Computed values

gaseous Y(NMe2)3, name: tris(dimethylamido)yttrium by G0W0@ωB97X-D3(BJ)//ωB97X-D3(BJ) (remark: not checked against measurements) -> vertical ionization energy from occupied level 1 (counted from the HOMO, degenerate levels as one) 7.5 eV, vertical ionization energy from occupied level 2 (counted from the HOMO, degenerate levels as one) 7.9 eV, vertical ionization energy from occupied level 3 (counted from the HOMO, degenerate levels as one) 10.2 eV, vertical ionization energy from occupied level 4 (counted from the HOMO, degenerate levels as one) 10.5 eV, vertical ionization energy from occupied level 5 (counted from the HOMO, degenerate levels as one) 12.4 eV, vertical ionization energy from occupied level 6 (counted from the HOMO, degenerate levels as one) 12.7 eV
aqueous oxidation of the Si-P bond of Si(OH)3-PH2 (a cluster model of phosphorus-doped silicon) by HO2⁻, extra explicit H2O: 3, etchant: 1 mol/L, reaction type: multistep oxidation by LC-ωPBE-D3(BJ)/SMD//B3LYP-D4 (remark: this method missed its lab check) -> ΔG of the product complex vs. separated reactants (25 °C) -417.6 kJ mol⁻¹